Computed values

Task: estimate the r2SCAN+rVV10 shifted to the HSE06 gap result for RbNaTcCl6 (space group P-31c, no. 163).
Answer: photon energy at which the direct absorption coefficient reaches 1 μm⁻¹ 3.50 eV, calculated onset energy in excess of the band gap Eg 0.12 eV, photon energy at which the direct absorption coefficient reaches 10 μm⁻¹ 4.40 eV, direct optical absorption coefficient α at λ = 589 nm 0.00 per μm and photovoltaic efficiency limit of a 0.5 μm film from direct optical transitions 0.9 %

Q: What does DFT (r2SCAN) give for Mn21Ga2C6 (space group C2, no. 5)?
A: The atomic volume is 11.1 Å3/atom.

Q: What does DFT (r2SCAN) give for RuO(PO4) (space group C2/c)?
A: The ruthenium 4d occupation number per atom is 5.6, the occupied Ru 4d band center relative to the valence band maximum is -4.46 eV, the phosphorus 3p occupation number per atom is 1.0, the occupied P 3p band center relative to the valence band maximum is -6.09 eV, the oxygen 2p occupation number per atom is 4.9 and the occupied O 2p band center relative to the valence band maximum is -3.85 eV.

Q: What does DFT (r2SCAN) give for Y2Pd2Ag (space group P4/mbm, no. 127)?
A: The maximum ρλ over the transport axes is 18.3 ×10⁻¹⁶ Ω m².

Task: estimate the DFT (r2SCAN) result for FeNiPt2 (space group P4/mmm, no. 123).
Answer: σ_abs/V for a small spherical nanoparticle in water at λ = 400–700 nm 10 μm²/μm³ and σ_abs/V for a small spherical nanoparticle in water at λ = 700–1350 nm 3.8 μm²/μm³

Task: estimate the DFT (r2SCAN) result for Ti3CoZn2 (space group P4/mmm, no. 123).
Answer: on-site magnetic moment m_Co 1.48 μB

Q: What does DFT (r2SCAN) give for Ba3Zn3Ge2 (space group Cmcm, no. 63)?
A: The Ba 5d projected DOS at the Fermi level (states/eV per Ba atom) is 0.61, the Zn 3d projected DOS at the Fermi level (states/eV per Zn atom) is 0.007, the Ge 4s projected DOS at the Fermi level (states/eV per Ge atom) is 0.018 and the Ge 4p projected DOS at the Fermi level (states/eV per Ge atom) is 0.39.

Q: What does r2SCAN+rVV10 give for BiMnSe3 (space group P21/m, no. 11)?
A: The μ_0M_s is 0.37 T and the Fermi-level spin polarization is 100 %.

Task: estimate the DFT (r2SCAN) result for TiV4S8 (space group P63/mmc, no. 194).
Answer: μ_0M_s 0.014 T and Fermi-level spin polarization 54 %

Task: estimate the DFT (r2SCAN) result for MgZrTi2 (space group P4mm, no. 99).
Answer: atomic volume 20.0 Å3/atom

Q: What does DFT (r2SCAN) give for Ca3HfRh4 (space group P4/mmm, no. 123)?
A: The real permittivity ε′ at 633 nm is -6.7 and the absorptive part ε2 of the complex permittivity for 633 nm light is 9.9.

Q: What does DFT (r2SCAN) give for lithium tetrahydridoberyllate (Li2BeH4) (space group I-42m, no. 121)?
A: The CBM effective mass is 0.52 mₑ.

Q: What does r2SCAN+rVV10 give for C8H18O12U (space group P-1)?
A: The average QTAIM atomic volume of U is 14.5 Å³, the average QTAIM atomic volume of H is 4.7 Å³, the average QTAIM atomic volume of C is 7.7 Å³ and the average QTAIM atomic volume of O is 16.1 Å³.

Task: estimate the DFT (r2SCAN) result for ScNiGaN (space group P4/nmm).
Answer: mean ε2 over 800–2500 nm (interband only, no Drude term) 12

Task: estimate the DFT (r2SCAN) result for ZnMnZrS4 (space group Imma).
Answer: barycentre of the filled part of the S 3p band referenced to the Fermi energy -3.37 eV

Q: What does r2SCAN+rVV10 give for C9H12Cu2N8O3 (space group P-1, no. 2)?
A: The formation energy is -0.16 eV/atom.

Q: What does r2SCAN+rVV10 give for CaN2Cl2 (space group C2/m, no. 12)?
A: The atomic volume is 25.4 Å3/atom.

Q: What does r2SCAN+U give for K2CoBr2F2 (space group C2/m, no. 12)?
A: The average Bader charge of K is 0.87 e, the average Bader charge of Co is 1.33 e, the average Bader charge of Br is -0.72 e and the average Bader charge of F is -0.82 e.

Task: estimate the DFT (r2SCAN) result for TbFe4Al9Si6 (space group P42/nmc).
Answer: σ_abs/V for a small spherical nanoparticle in water at λ = 400–700 nm 7.5 μm²/μm³ and σ_abs/V for a small spherical nanoparticle in water at λ = 700–1350 nm 2.6 μm²/μm³

Q: What does DFT (r2SCAN) give for Nb6FeIr (space group Pm-3)?
A: The NN Nb–Nb separation is 2.56 Å, the nearest-neighbour Nb–Fe distance is 2.87 Å and the nearest-neighbour Nb–Ir distance is 2.87 Å.

Task: estimate the DFT (r2SCAN) result for Hf3NbC4 (space group R-3m, no. 166) (remark: metallic, and in good metals electrons carry most of the heat).
Answer: K/G 1.27, longitudinal wave speed cL 6.82 km/s, transverse sound velocity 4.22 km/s, mean sound velocity vm 4.65 km/s, characteristic Debye temperature Θ 603 K and minimal lattice thermal conductivity (k_min) 1.6 W/m-K

Task: estimate the DFT (r2SCAN) result for HfNi9Zn2 (space group P4/mmm).
Answer: atomic volume 11.6 Å3/atom

Task: estimate the DFT (r2SCAN) result for CdMnCrS4 (space group Imma, no. 74).
Answer: sulfur 3p occupation number per atom 4.9 and barycentre of the filled part of the S 3p band referenced to the Fermi energy -3.41 eV

Task: estimate the DFT (r2SCAN) result for Dy6Zn23 (space group Fm-3m).
Answer: atomic volume 17.0 Å3/atom